First-principles data

HSE06 run on cubic ordered Ga₀.₈₇₅Al₀.₁₂₅As in F-43m, No. 216, Zn atom occupying a Ga lattice site, ordered alloy, 24g, As×4 at 2.46 Å on average finished: nearest-neighbour distance dNN of Zn (neighbour: As), charge -1 = 2.44 angstrom, off-center distance of the Zn dopant, charge state -1 = 0.01 angstrom